Relaxed structures from a DFT study of interstitial Mg at the threading mixed (a+c) dislocation in AlN (P63mc)

They can include metastable forms and reference structures, such as a clean host or a free molecule. Learned potentials proposed many of the starting structures, and made any amorphous part.

The defect in the dipole's cell (Al336MgN336, charge +1, net moment 1 μB), relaxed in r2SCAN:
673
Lattice="18.421 -18.8895 1.8583 18.7425 18.8895 -2.6399 0 0 9.9566" pbc="T T T"
N 13.526 11.837 -1.678
N 22.905 11.658 -1.537
Al 27.476 7.254 -1.413
N 19.846 11.698 -1.404
N 16.711 11.762 -1.426
Al 25.935 9.866 -1.27
N 21.595 14.377 -1.26
N 15.398 14.548 -1.266
N 18.542 14.415 -1.208
Al 26.063 4.581 -1.053
Al 24.432 7.214 -1.083
Al 13.489 9.962 -1.145
Al 15.109 7.214 -0.996
Al 22.878 9.876 -0.995
Al 24.469 12.529 -1.013
Al 18.258 7.221 -0.88
Al 21.366 7.207 -0.91
Al 16.656 9.93 -0.922
Al 19.793 9.897 -0.878
Al 15.148 12.691 -0.877
N 20.429 17.105 -0.944
N 17.368 17.172 -0.903
Al 27.919 2.005 -0.759
Al 16.831 4.524 -0.801
Al 19.952 4.525 -0.775
Al 23.028 4.528 -0.85
Al 18.324 12.601 -0.757
Al 21.422 12.573 -0.805
Al 24.83 1.868 -0.688
Al 34.496 0.978 -0.608
Al 31.376 1.196 -0.631
Al 18.67 1.828 -0.59
Al 21.754 1.828 -0.618
Al 17.092 15.347 -0.53
Al 20.13 15.291 -0.541
Al 26.577 -0.761 -0.446
N 31.934 4.742 -0.309
Al 18.962 18.023 -0.228
Al 9.447 0.46 -0.07
Al 33.422 3.697 -0.077
N 7.097 4.417 -0.012
Al 6.563 0.786 0.063
Al 3.509 0.874 0.08
Al 13.174 -3.675 0.227
N 28.95 4.713 0.308
N 8.832 7.098 0.3
Al 5.434 3.541 0.395
Al 30.263 -6.131 0.503
N 10.379 4.274 0.48
N 27.423 7.278 0.468
N 10.395 9.911 0.457
N 8.727 -4.661 0.633
Al 8.625 3.438 0.604
Al 30.56 4.082 0.648
N 25.893 9.894 0.615
Al 11.765 -6.365 0.704
Al 7.192 6.207 0.7
N 11.965 7.12 0.654
N 7.177 -7.27 0.792
N 26.05 4.569 0.829
N 24.412 7.217 0.804
N 13.535 9.928 0.772
Al 29.001 6.463 0.885
N 15.131 7.194 0.917
N 22.853 9.892 0.897
N 24.418 12.569 0.874
Al 10.253 -9.01 0.972
Al 10.278 -3.861 0.996
N 32.767 -1.489 0.995
N 13.678 4.418 0.962
N 23.043 4.514 1.043
Al 10.363 6.127 1.042
N 18.271 7.213 1.023
N 21.366 7.204 0.986
Al 27.465 9.032 1.041
N 16.67 9.93 0.985
N 19.786 9.906 1.021
N 15.173 12.71 1.043
Al 30.046 -3.147 1.11
N 28.042 1.974 1.14
N 16.855 4.5 1.106
N 19.974 4.511 1.125
N 18.309 12.627 1.147
N 21.387 12.602 1.092
Al 8.748 -6.406 1.202
N 5.84 -4.572 1.174
N 29.797 -1.25 1.186
N 24.888 1.842 1.212
Al 11.935 8.971 1.195
N 34.528 1.068 1.295
N 31.378 1.303 1.284
N 12.502 1.62 1.324
N 15.604 1.771 1.306
N 18.699 1.808 1.312
N 21.79 1.809 1.282
Al 25.975 6.359 1.305
N 26.643 -0.772 1.449
Al 27.615 3.772 1.371
Al 13.557 6.262 1.419
Al 24.409 8.992 1.373
Al 13.532 11.74 1.363
N 20.086 15.332 1.357
N 17.068 15.381 1.372
Al 32.688 -3.226 1.524
N 7.807 -1.963 1.502
N 20.505 -0.899 1.51
N 23.58 -0.886 1.479
Al 12.159 3.447 1.537
Al 22.925 6.312 1.543
Al 15.086 9.015 1.474
N 28.286 -3.404 1.616
N 4.75 -1.83 1.619
N 11.32 -1.327 1.627
N 14.347 -0.988 1.626
N 17.427 -0.91 1.554
Al 24.608 3.646 1.634
Al 16.716 6.317 1.6
Al 19.839 6.315 1.635
Al 18.229 9.014 1.596
Al 21.337 8.991 1.562
Al 16.714 11.721 1.632
Al 22.922 11.655 1.552
N 22.322 -14.388 1.717
N 19.205 -14.34 1.738
Al 7.399 -3.743 1.733
N 19.217 -3.607 1.733
N 22.293 -3.609 1.7
N 25.379 -3.58 1.74
Al 34.368 -0.741 1.688
Al 15.319 3.589 1.713
Al 21.544 3.617 1.743
Al 19.848 11.683 1.676
N 18.913 18.068 1.668
Al 31.339 -0.524 1.805
N 9.419 0.492 1.792
Al 18.447 3.619 1.769
N 33.367 3.757 1.794
Al 21.592 14.357 1.829
N 16.152 -14.275 1.898
N 20.924 -11.689 1.87
N 24.072 -11.741 1.926
N 19.419 -8.993 1.947
N 22.534 -9.025 1.919
N 17.831 -6.304 1.946
N 20.918 -6.316 1.853
N 24.035 -6.323 1.877
N 16.161 -3.627 1.851
Al 23.374 0.93 1.914
Al 26.508 1.045 1.863
Al 18.551 14.39 1.887
Al 15.518 14.455 1.89
Al 18.852 -17.974 1.976
N 17.83 -11.647 1.971
N 25.678 -9.039 2.039
N 27.178 -6.271 2.048
Al 4.424 -3.638 1.997
N 6.572 0.826 1.952
Al 14.126 0.842 2.004
N 3.528 0.904 1.978
Al 17.191 0.905 1.98
Al 20.275 0.914 1.958
N 16.341 -8.972 2.121
N 13.149 -3.752 2.093
Al 25.158 -1.746 2.137
Al 28.171 -1.641 2.111
Al 29.758 1.927 2.092
Al 33.046 1.969 2.058
Al 20.414 17.08 2.138
Al 20.735 -15.294 2.226
N 14.782 -11.586 2.237
N 14.773 -6.336 2.174
Al 18.999 -1.796 2.19
Al 22.075 -1.792 2.153
Al 11.178 0.53 2.175
Al 17.362 17.14 2.18
Al 17.668 -15.258 2.311
Al 15.937 -1.817 2.271
Al 9.493 -1.478 2.335
Al 6.363 -1.01 2.288
N 5.455 3.579 2.302
Al 22.468 -12.618 2.425
N 13.268 -8.965 2.442
N 30.419 -6.2 2.433
Al 17.722 -4.502 2.438
Al 20.777 -4.506 2.352
Al 23.868 -4.502 2.357
Al 12.898 -1.963 2.389
Al 3.276 -0.917 2.358
N 30.393 3.704 2.413
Al 19.37 -12.581 2.454
Al 20.971 -9.905 2.502
Al 24.09 -9.937 2.543
Al 19.389 -7.2 2.508
Al 22.482 -7.217 2.469
Al 27.016 -4.435 2.451
N 8.642 3.447 2.496
Al 16.319 -12.535 2.641
Al 17.893 -9.878 2.611
Al 25.617 -7.21 2.563
N 11.715 -6.337 2.582
Al 14.712 -4.546 2.643
N 7.219 6.228 2.609
N 11.732 -11.582 2.665
Al 27.236 -9.95 2.742
Al 16.338 -7.196 2.682
Al 8.202 1.603 2.655
Al 5.125 1.75 2.668
Al 2.049 1.809 2.681
Al 28.81 -7.116 2.838
N 10.15 -3.653 2.767
Al 31.973 4.586 2.812
N 28.961 6.364 2.766
Al 14.845 -9.837 2.873
N 10.204 -8.987 2.854
N 27.426 8.986 2.923
Al 13.323 -12.427 3.036
Al 13.295 -7.199 3.003
N 10.418 6.13 2.964
N 8.692 -6.354 3.081
Al 11.706 -4.547 3.098
Al 7.101 4.379 3.051
N 11.978 8.964 3.114
N 25.934 6.31 3.192
Al 11.79 -9.833 3.26
N 32.584 -3.274 3.328
N 27.541 3.665 3.25
N 13.587 6.249 3.33
N 24.377 8.969 3.261
N 13.577 11.779 3.296
Al 10.265 -7.237 3.447
Mg 30.958 -4.469 3.408
N 12.142 3.456 3.43
N 22.893 6.284 3.436
Al 8.803 7.087 3.36
N 15.107 9.018 3.385
N 22.906 11.659 3.441
N 24.558 3.596 3.525
Al 29.076 4.646 3.466
N 16.715 6.304 3.506
N 19.82 6.298 3.535
N 18.231 9.013 3.499
N 21.321 8.985 3.457
Al 10.376 9.903 3.511
N 16.734 11.738 3.541
N 7.297 -3.656 3.598
N 34.323 -0.703 3.576
N 15.3 3.568 3.62
N 21.504 3.584 3.642
Al 10.418 4.3 3.563
Al 27.481 7.248 3.569
N 19.849 11.699 3.574
N 31.334 -0.548 3.673
N 18.418 3.593 3.673
Al 11.948 7.127 3.715
Al 25.938 9.864 3.709
N 21.59 14.379 3.722
Al 8.848 -4.618 3.752
N 23.327 0.886 3.815
N 26.441 0.958 3.762
N 29.575 1.333 3.834
Al 13.51 9.929 3.845
N 18.526 14.421 3.788
N 15.424 14.479 3.768
N 18.873 -17.936 3.877
Al 7.224 -7.247 3.892
N 4.356 -3.589 3.887
N 14.1 0.805 3.898
N 17.158 0.87 3.879
N 20.236 0.879 3.858
N 33.03 2.038 3.946
Al 26.069 4.58 3.931
Al 24.434 7.213 3.897
N 25.152 -1.792 4.037
N 28.268 -1.707 4.008
N 11.159 0.559 4.049
Al 13.654 4.459 4.023
Al 15.115 7.203 3.986
Al 22.88 9.876 3.984
Al 24.47 12.528 3.966
N 20.42 17.104 4.039
N 20.747 -15.264 4.128
N 18.964 -1.832 4.088
N 22.049 -1.827 4.053
Al 32.758 -1.573 4.109
Al 23.034 4.524 4.129
Al 18.263 7.216 4.099
Al 21.369 7.205 4.069
Al 16.668 9.916 4.059
Al 19.796 9.896 4.101
Al 15.18 12.637 4.118
N 17.344 17.16 4.08
N 17.664 -15.217 4.206
N 15.898 -1.859 4.167
N 9.438 -1.375 4.236
N 6.305 -0.954 4.19
Al 27.893 2.013 4.226
Al 16.834 4.519 4.178
Al 19.956 4.522 4.204
Al 18.325 12.599 4.223
Al 21.423 12.573 4.176
N 19.362 -12.56 4.349
N 22.477 -12.594 4.327
Al 5.857 -4.592 4.274
N 17.681 -4.535 4.33
N 20.76 -4.53 4.25
N 23.889 -4.523 4.259
N 12.879 -2.02 4.268
N 3.221 -0.867 4.257
Al 24.841 1.853 4.287
N 20.963 -9.897 4.401
N 24.101 -9.928 4.45
N 19.363 -7.212 4.404
N 22.478 -7.222 4.373
N 27.133 -4.446 4.391
Al 29.599 -0.529 4.427
Al 34.534 1.013 4.391
Al 31.45 1.198 4.392
Al 12.504 1.686 4.395
Al 15.587 1.8 4.381
Al 18.675 1.825 4.388
Al 21.761 1.824 4.359
Al 20.114 15.29 4.442
N 16.285 -12.522 4.529
N 17.865 -9.877 4.503
N 25.639 -7.214 4.475
N 14.649 -4.586 4.527
Al 26.645 -0.807 4.535
N 8.152 1.667 4.545
Al 17.026 15.336 4.471
Al 17.399 -17.021 4.606
N 16.29 -7.219 4.57
Al 7.755 -2.038 4.603
Al 17.412 -0.888 4.633
Al 20.487 -0.884 4.587
Al 23.568 -0.874 4.56
N 5.083 1.797 4.566
N 2.003 1.852 4.579
N 27.267 -9.955 4.658
Al 4.724 -1.861 4.699
Al 11.294 -1.205 4.725
Al 14.335 -0.945 4.703
N 31.835 4.642 4.67
Al 18.94 18.017 4.749
Al 19.246 -14.367 4.821
Al 22.346 -14.414 4.792
N 14.79 -9.87 4.76
N 28.851 -7.133 4.767
Al 19.21 -3.593 4.812
Al 22.295 -3.597 4.771
Al 25.424 -3.563 4.789
N 13.236 -12.525 4.915
Al 20.939 -11.699 4.948
N 13.234 -7.235 4.887
Al 20.913 -6.306 4.931
Al 16.162 -3.603 4.937
Al 9.449 0.46 4.908
Al 33.404 3.697 4.909
Al 16.204 -14.318 4.988
Al 24.067 -11.75 4.995
Al 19.429 -8.991 5.029
Al 22.53 -9.02 4.993
Al 17.836 -6.294 5.03
Al 24.028 -6.312 4.953
N 11.619 -4.63 4.966
Al 6.566 0.786 5.042
N 7.097 4.415 4.966
Al 17.86 -11.662 5.057
N 11.739 -9.878 5.141
Al 25.661 -9.036 5.105
Al 27.185 -6.278 5.103
Al 28.671 -3.506 5.097
Al 3.515 0.875 5.06
Al 16.361 -8.979 5.213
Al 13.176 -3.676 5.206
Al 14.817 -11.635 5.342
N 10.206 -7.277 5.326
Al 14.794 -6.317 5.27
N 28.984 4.631 5.323
N 8.83 7.092 5.275
N 30.538 -4.266 5.359
Al 5.434 3.541 5.373
N 27.436 7.252 5.445
N 10.391 9.894 5.425
Al 13.308 -8.979 5.538
N 10.379 4.273 5.458
Al 30.392 -6.207 5.609
N 8.727 -4.662 5.612
Al 8.625 3.437 5.582
N 11.965 7.119 5.633
N 25.898 9.886 5.593
Al 11.766 -6.366 5.683
Al 7.19 6.204 5.677
Al 11.786 -11.615 5.767
N 7.178 -7.271 5.771
Al 30.542 3.854 5.762
N 26.059 4.554 5.812
N 24.417 7.212 5.783
N 13.525 9.939 5.761
N 13.678 4.418 5.94
Al 29.011 6.408 5.865
N 15.13 7.197 5.898
N 22.855 9.891 5.876
N 24.418 12.566 5.853
Al 10.256 -9.013 5.953
Al 10.278 -3.862 5.976
N 32.693 -1.573 5.982
N 23.043 4.512 6.02
Al 10.362 6.125 6.02
N 18.272 7.214 6.002
N 21.367 7.204 5.964
Al 27.47 9.014 6.016
N 16.671 9.93 5.966
N 19.785 9.908 6
N 15.162 12.663 6.021
Al 32.299 -3.427 6.145
N 27.945 1.935 6.1
N 16.854 4.501 6.085
N 19.973 4.511 6.103
N 18.298 12.622 6.125
N 21.383 12.601 6.071
Al 8.749 -6.407 6.181
N 5.839 -4.572 6.154
N 24.863 1.83 6.186
Al 11.932 8.971 6.178
N 29.565 -0.59 6.305
N 34.506 1.049 6.294
N 31.419 1.36 6.265
N 12.502 1.619 6.303
N 15.603 1.77 6.285
N 18.696 1.808 6.29
N 21.783 1.808 6.259
Al 25.981 6.347 6.284
N 20.047 15.328 6.338
N 26.619 -0.821 6.419
Al 27.613 3.728 6.377
Al 13.556 6.263 6.398
Al 24.411 8.988 6.351
Al 13.518 11.773 6.376
N 16.945 15.364 6.364
N 17.354 -16.977 6.504
N 7.806 -1.964 6.481
N 17.426 -0.911 6.532
N 20.502 -0.9 6.486
N 23.574 -0.892 6.458
Al 12.158 3.447 6.515
Al 22.926 6.31 6.52
Al 15.081 9.024 6.452
Al 21.337 8.992 6.54
Al 22.92 11.655 6.531
N 4.747 -1.83 6.599
N 11.32 -1.327 6.606
N 14.346 -0.988 6.605
Al 24.605 3.638 6.609
Al 16.715 6.319 6.579
Al 19.839 6.316 6.614
Al 18.227 9.016 6.576
Al 16.703 11.727 6.62
N 18.884 18.058 6.644
N 22.322 -14.388 6.695
N 19.204 -14.336 6.717
Al 7.398 -3.743 6.713
N 19.217 -3.608 6.71
N 22.295 -3.612 6.671
N 25.383 -3.589 6.682
Al 34.306 -0.791 6.66
Al 15.319 3.589 6.691
Al 18.446 3.62 6.747
Al 21.543 3.617 6.721
Al 19.842 11.687 6.654
Al 15.272 14.464 6.74
N 20.922 -11.689 6.848
N 20.918 -6.318 6.831
N 16.16 -3.629 6.828
Al 31.333 -0.558 6.772
N 9.419 0.492 6.77
Al 26.45 1.004 6.84
N 33.373 3.782 6.778
Al 18.481 14.392 6.849
Al 21.569 14.359 6.804
N 16.135 -14.277 6.876
N 24.07 -11.744 6.903
N 17.822 -11.649 6.949
N 19.415 -8.995 6.925
N 22.532 -9.026 6.896
N 17.828 -6.308 6.924
N 24.036 -6.328 6.858
N 6.571 0.825 6.931
Al 20.27 0.913 6.935
Al 23.357 0.924 6.893
Al 29.56 1.301 6.894
Al 18.868 -17.967 6.958
N 25.674 -9.048 7.013
N 27.179 -6.311 7.004
Al 4.419 -3.638 6.977
N 28.499 -3.486 6.974
Al 14.125 0.841 6.982
N 3.525 0.903 6.957
Al 17.189 0.905 6.958
N 16.331 -8.983 7.1
N 13.148 -3.754 7.072
Al 22.067 -1.796 7.127
Al 25.144 -1.765 7.114
Al 28.204 -1.62 7.086
Al 33.035 1.998 7.063
Al 17.32 17.126 7.145
Al 20.394 17.079 7.112
Al 20.735 -15.292 7.205
N 14.753 -11.619 7.223
N 14.771 -6.34 7.153
Al 15.936 -1.819 7.249
Al 18.996 -1.797 7.167
Al 11.178 0.53 7.153
Al 17.666 -15.248 7.293
Al 20.775 -4.508 7.327
Al 23.858 -4.505 7.325
Al 9.492 -1.477 7.313
Al 6.36 -1.01 7.267
Al 3.269 -0.918 7.337
N 5.454 3.576 7.28
Al 19.367 -12.579 7.432
Al 22.466 -12.619 7.403
N 13.261 -8.974 7.42
Al 22.479 -7.22 7.448
Al 17.72 -4.504 7.415
Al 26.934 -4.481 7.378
Al 12.897 -1.964 7.368
Al 20.969 -9.906 7.48
Al 24.086 -9.942 7.521
Al 19.387 -7.202 7.487
Al 25.607 -7.225 7.543
N 30.381 -6.23 7.484
N 8.641 3.445 7.474
N 30.422 3.734 7.536
Al 16.31 -12.538 7.623
N 11.719 -11.601 7.641
Al 17.89 -9.881 7.59
N 11.714 -6.34 7.56
Al 14.71 -4.548 7.622
Al 8.201 1.602 7.633
Al 5.123 1.748 7.646
N 7.216 6.223 7.586
Al 27.23 -9.962 7.717
Al 16.334 -7.202 7.66
N 10.148 -3.655 7.747
Al 2.043 1.806 7.659
N 28.951 6.385 7.739
N 10.205 -8.995 7.833
Al 28.759 -7.162 7.834
Al 30.315 -4.329 7.822
Al 31.974 4.637 7.794
Al 14.832 -9.856 7.851
N 10.416 6.129 7.943
N 27.422 8.991 7.899
Al 13.283 -12.492 8.01
Al 13.292 -7.206 7.982
N 32.163 -3.462 8.039
Al 7.1 4.376 8.029
N 8.691 -6.357 8.06
Al 11.704 -4.55 8.077
N 11.964 8.972 8.095
Al 11.786 -9.85 8.241
N 27.528 3.656 8.243
N 25.932 6.312 8.171
N 24.375 8.969 8.24
N 13.583 6.253 8.308
Al 8.799 7.081 8.339
Al 10.264 -7.243 8.426
N 12.142 3.457 8.408
Al 29.06 4.651 8.404
N 22.889 6.286 8.414
N 15.092 9.037 8.362
N 21.319 8.986 8.435
N 34.252 -0.77 8.542
N 24.548 3.601 8.5
Al 10.418 4.3 8.541
N 16.71 6.311 8.483
N 19.816 6.301 8.513
N 18.222 9.021 8.479
Al 10.351 9.896 8.498
N 7.293 -3.658 8.577
N 31.327 -0.582 8.63
N 15.298 3.57 8.598
N 21.499 3.587 8.62
Al 8.845 -4.62 8.73
N 26.417 0.981 8.746
N 18.414 3.596 8.651
Al 11.945 7.132 8.693
N 20.229 0.881 8.836
N 23.316 0.892 8.796
N 29.523 1.223 8.783
N 18.867 -17.941 8.858
Al 7.224 -7.253 8.869
N 4.343 -3.591 8.867
N 28.126 -1.636 8.949
N 14.099 0.807 8.876
N 17.155 0.872 8.857
N 33 2.034 8.948
N 22.024 -1.826 9.029
N 25.103 -1.793 9.024
Al 32.667 -1.705 9.024
N 11.157 0.56 9.028
Al 13.653 4.462 9.001
N 20.746 -15.267 9.107
N 15.894 -1.858 9.145
N 18.953 -1.83 9.066
N 17.663 -15.221 9.186
N 20.728 -4.533 9.226
N 23.794 -4.533 9.229
N 12.878 -2.019 9.245
N 9.435 -1.375 9.214
N 6.299 -0.955 9.168
N 3.208 -0.87 9.235
N 19.362 -12.562 9.327
N 22.475 -12.599 9.304
N 22.458 -7.233 9.35
Al 5.85 -4.593 9.252
N 17.671 -4.534 9.307
N 26.788 -4.545 9.259
N 20.959 -9.902 9.379
N 24.091 -9.94 9.427
N 19.356 -7.214 9.382
Al 29.594 -0.626 9.372
Al 12.503 1.687 9.373
Al 15.585 1.802 9.359
N 16.292 -12.515 9.508
N 17.866 -9.875 9.481
N 16.289 -7.215 9.547
N 25.595 -7.247 9.454
N 14.646 -4.585 9.505
Al 23.536 -0.868 9.538
N 8.149 1.667 9.523
N 5.079 1.796 9.544
Al 17.386 -17.031 9.586
N 27.253 -9.969 9.634
N 29.887 -4.332 9.649
Al 28.177 -3.456 9.613
Al 7.752 -2.038 9.58
Al 17.406 -0.886 9.611
Al 20.473 -0.881 9.566
N 1.993 1.848 9.557
N 14.795 -9.856 9.735
N 28.755 -7.17 9.743
Al 4.716 -1.861 9.676
Al 11.293 -1.204 9.702
Al 14.332 -0.944 9.681
Al 19.246 -14.37 9.799
Al 22.345 -14.417 9.77
Al 19.194 -3.591 9.792
Al 22.245 -3.596 9.755
Al 25.279 -3.572 9.791
N 13.248 -12.487 9.884
Al 20.939 -11.702 9.927
N 13.234 -7.232 9.865
Al 20.903 -6.307 9.909
Al 23.999 -6.319 9.926
N 11.619 -4.629 9.944
Al 16.157 -3.601 9.915
Al 16.212 -14.309 9.969
Al 24.064 -11.757 9.974
Al 17.865 -11.659 10.036
Al 19.428 -8.992 10.007
Al 22.524 -9.027 9.972
Al 17.833 -6.292 10.008
N 11.739 -9.87 10.121
Al 25.647 -9.051 10.084
Al 27.107 -6.283 10.091
Al 16.365 -8.972 10.188
Al 14.793 -6.315 10.247
Al 14.825 -11.617 10.309
N 10.205 -7.274 10.304
Al 13.309 -8.976 10.515
Al 11.785 -11.61 10.738
N 17.331 -16.995 11.479
